Calculated properties

## La6Mg23Si (Fm-3m)
r²SCAN results
heat of formation: -0.18 eV atom⁻¹

## Sc$_3$Ni$_2$Ga$_7$ (Cmmm)
r²SCAN results
heat of formation: -0.58 eV atom⁻¹

## Zr3Au4Ge4 (Pm)
r²SCAN results
heat of formation: -0.48 eV atom⁻¹

## Ba$_3$Cu$_2$Cd$_2$Sb$_4$ (P-3m1)
r2SCAN+rVV10 results
heat of formation: -0.76 eV atom⁻¹